DFT results

crystal, symmetry, functional, shear elastic modulus [GPa], E-modulus [GPa]
monoclinic IrRh5Se8, No. 10, r2SCAN, 62, 161
NaLiPbPt2Ir4B7N7Te12, P3, r²SCAN+rVV10, 24, 64
tetragonal Al8Ti7Mg, No. 139, r2SCAN, 77, 188
rhombohedral AlPtLi3, No. 160, r2SCAN, 27, 69
orthorhombic AlMn2CuO6, No. 73, r²SCAN+U, 89, 233
tetragonal Hg2Pd9Ca, No. 139, r2SCAN, 31, 87
rhombohedral Be4ON2, No. 160, r²SCAN+rVV10, 180, 425
La3SnC, Pm-3m, r2SCAN, 44, 107
trigonal ZnRhTi, No. 164, r2SCAN, 51, 139
monoclinic PuO6S, No. 12, r²SCAN+rVV10, 18, 46
monoclinic HgLi4TeO6, No. 5, r2SCAN, 31, 83
monoclinic Ir15Os3W14, No. 6, r2SCAN, 206, 520